First-principles data

UV₂O₆ in No. 162, (112̄0)-oriented surface, 7.4 Å thick film | PET-OMat-S (machine-learned potential) | surface energy γ 1.05 J m-2
Ti₃Cu₄Al in No. 25, Ni_{Cu} (site 3 of 3), 1 out of 16 | DFT-r2SCAN | average DOS within approximately ±0.4 eV of the Fermi level 0.652 states/eV per atom
Be₃ZnO₄ in No. 121, (100)-oriented surface, 4.0 Å thick film | DFT-PBEsol | IP 6.84 eV
GdHg, film, in (110) orientation,, ca. 13 Å thick | DFT-HSE06 | theoretical Eg 0.00 eV
ScAgGa in No. 187, neutral Hᵢ, cell size N_atoms = 36 | DFT-PBEsol | average DOS within approximately ±0.4 eV of the Fermi level 0.588 states/eV per atom
Hf₂TiZrO₈ in No. 82, neutral Zr_{Hf} (8-fold site), 48-atom simulation cell, with respect to the elemental phases | AM05 (remark: doubtful: it includes the strain energy of another functional's geometry) | E_f 0.28 eV
α-AgGaO2 in R-3m, Te substituting for Ga, 1 in 13 | r²SCAN+rVV10 | ΔE_sub 5.63 eV
InAlGaP₃ in No. 8 | DFT-HSE06 (remark: doubtful: it includes the strain energy of another functional's geometry) | InGa₂P₃–InAl₂P₃ mixing energy (C2/m endmembers as reference) -2.061 meV atom⁻¹
Ti5Ru4Pd in P4/mmm, neutral Pd vacancy, 40-atom cell, from the pure elements | r²SCAN+SOC (remark: doubtful: it includes the strain energy of another functional's geometry) | E_f 1.67 eV
Cs2Cu2SSe in Amm2, (010) surface, 8.0 Å film | DFT-PBEsol | CBM depth below vacuum 2.50 eV
Nb₃VO₈ in No. 12 | SevenNet-0 (machine-learned potential) | Debye temperature (elastic) 310.4 K
Hf₂Pd in No. 227, neutral Pd_{Hf} (14-fold site), cell size N_atoms = 24 | DFT-PBEsol | average DOS within approximately ±0.4 eV of the Fermi level 1.030 states/eV per atom
MgBeSn₂As₄ in No. 82 | PET-MAD-S 1.6 (machine-learned potential) | K0 57 GPa
NiSeO₃ in No. 62, (100)-oriented surface, 5.8 Å thick film | DFT-PBEsol (remark: not the ground state) | maximum local spin moment 1.525 μ_B
Sb₂S₃ in No. 2, atomically thin sheet, N = 2 layers | HSE06+D3 | theoretical lowest direct band-gap energy E_dir 3.140 eV | hole effective mass mh* harmonically averaged over directions 1.830 mₑ; vs measured: bulk Sb2S3 (Pnma): smallest direct gap 1.72 eV (single crystal, direct, optical absorption)
Ge8SSe6Te in Pm, Bi substituting for Ge (site 1 of 8), 1 in 16 | DFT-HSE06 | theoretical largest gap near EF 0.864 eV | theoretical E_gap (HOMO-LUMO) 0.000 eV